DFT results

## Ba2Ta15O32 in R-3
r2SCAN results
magnetic moment per atom: 0.00 μB/atom

## Fe2GaO6 in P321
r2SCAN results
magnetic moment per atom: 0.00 μB/atom

## Sb2SiTe4 in R-3m
rev-vdW-DF2 results
magnetic moment per atom: 0.00 μB/atom

## TaNb4Se2S2 in C2/m
LDA results
magnetic moment per atom: 0.00 μB/atom

## NaCu5Br12 in P-1
r2SCAN+rVV10 results
magnetic moment per atom: 0.00 μB/atom

## BaTi4O6 in P4/mmm
r2SCAN results
remark: the magnetic order is undecided
magnetic moment per atom: 0.03 μB/atom

## Hf2InB in P6_3/mmc
r2SCAN results
magnetic moment per atom: 0.00 μB/atom

## Ca3Hf2O7 in Ccce
r2SCAN results
magnetic moment per atom: 0.00 μB/atom

## La2H4Se in P-3m1
r2SCAN results
magnetic moment per atom: 0.00 μB/atom

## Ba3Tc2O8 in R-3m
r2SCAN results
magnetic moment per atom: 0.00 μB/atom

## AgCd2AlTe4 in I-4
r2SCAN+rVV10 results
magnetic moment per atom: 0.00 μB/atom

## TaVC in P21/m
r2SCAN results
magnetic moment per atom: 0.00 μB/atom

## Ba16Mn7GaO32 in C2/m
r2SCAN+U results
remark: the magnetic order is undecided
magnetic moment per atom: 0.05 μB/atom

## BeGeN2 in C222
r2SCAN results
magnetic moment per atom: 0.00 μB/atom

## Ca2Bi2Se5 in P-3m1
r2SCAN+rVV10 results
magnetic moment per atom: 0.00 μB/atom

## TaVMo2B4 in Amm2
r2SCAN results
magnetic moment per atom: 0.00 μB/atom

## Zr4Re3 in P6/mmm
r2SCAN results
magnetic moment per atom: 0.00 μB/atom

## Hf2CuAs in P2_1/m
r2SCAN+rVV10 results
magnetic moment per atom: 0.00 μB/atom

## In2GeSe4 in I222
r2SCAN+rVV10 results
magnetic moment per atom: 0.00 μB/atom

## Li2GaBO4 in I-4
r2SCAN results
magnetic moment per atom: 0.00 μB/atom

## AgCuCdSiS4 in I-4
r2SCAN+rVV10 results
magnetic moment per atom: 0.00 μB/atom

## SrCrTeO6 in P312
r2SCAN results
magnetic moment per atom: 0.00 μB/atom

## HfPtGe in Pnma
r2SCAN results
magnetic moment per atom: 0.00 μB/atom

## TlGa32Al15O72 in P3
r2SCAN results
magnetic moment per atom: 0.00 μB/atom

## MgPt2Ga2 in Pmmn
r2SCAN results
magnetic moment per atom: 0.00 μB/atom

## Sr3Nb4O12 in Im-3
r2SCAN+rVV10 results
magnetic moment per atom: 0.00 μB/atom

## ordered Hf0.5Ti0.5N in P4/mmm
r2SCAN+rVV10 results
magnetic moment per atom: 0.00 μB/atom

## Rh7B3 in P63mc
r2SCAN results
magnetic moment per atom: 0.00 μB/atom

## Mn6AlSi in C2/m
r2SCAN results
remark: the magnetic order is undecided
magnetic moment per atom: 0.00 μB/atom

## Al4C2SeS in P2_1
r2SCAN results
magnetic moment per atom: 0.00 μB/atom

## TaPd15Se32 in P1
r2SCAN results
magnetic moment per atom: 0.00 μB/atom

## TiAl3-type TaGa3
r2SCAN results
magnetic moment per atom: 0.00 μB/atom